| formula | space group | method | electron effective mass m* [mₑ] |
|---|---|---|---|
| Zn2HgCdTe4 | P-42m, #111 | vdW-DF-cx | 0.04 |